Co4LuYb (space group I-4m2); MACE-MPA-0 (machine-learned potential); energy of mixing from YbCo2 and LuCo2 in the Fd-3m structure: -27.69 meV/atom